1. triclinic C₂₆H₂₂Br₂N₂O₂ [No. 2]: HSE06 calculated VBM–CBM gap 2.8 eV
2. orthorhombic KN₅ [No. 62]: HSE06 calculated VBM–CBM gap 7.5 eV
3. tetragonal CrPt₅Sb [No. 123]: r2SCAN calculated VBM–CBM gap 0.0 eV
4. hexagonal LaIr₄Ga [No. 191]: r2SCAN calculated VBM–CBM gap 0.0 eV